We ran DFT (r2SCAN) on tetragonal NiRb₂F₅ in P4/mmm (spins ferromagnetic) and found that its V/N is 18 Å3/atom. We ran hybrid DFT (HSE06) on cubic RhGe₂ in Fm3̄m and found that its V/N is 17 Å3/atom. When BaCuSi2 in Cmcm is calculated with GAM, the V/N is 21 Å3/atom. We ran r2SCAN+rVV10 on hexagonal In₃ScC₃ in P6₃/mmc and found that its V/N is 15 Å3/atom. We ran N12 on rhombohedral AgCa₂LiCl₆ in R3 (at 1.5 GPa) and found that its V/N is 23 Å3/atom. When BaCa3S4 in Cmmm (P2/m order) is calculated with DFT-PBEsol, the V/N is 25 Å3/atom. When trigonal AlB₂N₂As in P3m1 is calculated with DFT (r2SCAN), the V/N is 10 Å3/atom. We ran PET-OMat-S (machine-learned potential) on MnNi6Mg in P-6m2 and found that its V/N is 12 Å3/atom. We ran DFT (r2SCAN) on orthorhombic Al₃Rh₅ in Cmmm (+2% biaxial strain in the (010) plane) and found that its V/N is 14 Å3/atom. When monoclinic Ni₂Pd₂CoMn in P2/m (-1.5% uniaxial strain along [010]) is calculated with DFT-PBEsol, the V/N is 12 Å3/atom. When cubic CdSb₂ in Pa3̄ is calculated with PET-MAD-S 1.6 (machine-learned potential), the V/N is 29 Å3/atom. We ran DFT-PBEsol on trigonal ZnCoSr₂O₂S₂ in P3m1 and found that its V/N is 18 Å3/atom. We ran DFT-PBEsol on orthorhombic Al₅RhNiCo₂Ru in Amm2 and found that its V/N is 12 Å3/atom. We ran hybrid DFT (HSE06) on tetragonal CdNi₂Sc₃ in P4/mmm and found that its V/N is 18 Å3/atom. We ran MACE-MPA-0 (machine-learned potential) on tetragonal InCuSb in I4mm and found that its V/N is 22 Å3/atom. We ran DFT (r2SCAN) on hexagonal InSrAs in P6̄m2 and found that its V/N is 29 Å3/atom.